Simulation summary

Within LDA, ScAlO₃ in #155 is found to have a computed band gap of 4.35 eV.
The (010) facet of Si₂N₂O in #36 (thickness t = 5.5 Å) was studied in LDA, where its computed band gap equals 2.60 eV.
Mg2CdHg3S6 in Cm was studied in GGA-PBEsol, where its computed band gap equals 0.54 eV.
The (100) facet of AlB₂N₂P in #44 (thickness t = 6.7 Å) was studied in PBE+D3 (remark: doubtful: the gap is so narrow that the bands may be crossed or inverted), where its computed band gap equals 0.13 eV.
A (001) film of Ta2NbGe6 (about 14 Å thick ({0001} on the underlying hexagonal axes), with W for the outermost Ta) was studied in GGA-PBE, where its computed band gap equals 0.00 eV.
Within HSE06@PBE, the (101̄0) facet of MgZn₅O₆ in #157 (thickness t = 9.9 Å) is found to have a computed band gap of 3.21 eV.
The (110) facet of orthorhombic tridymite (SiO₂) in #20 (thickness t = 4.4 Å) was studied in HSE06@PBE, where its computed band gap equals 7.40 eV. Experimentally, bulk SiO2 (quartz, P3121) has a band gap of 9.0 eV (approximate).
A (100) thin film of TiNiSi₂ (ca. 8 Å thick, in the ordered crystal's own setting, outermost Ti sites occupied by Nb) was studied in RPBE, where its computed band gap equals 0.00 eV.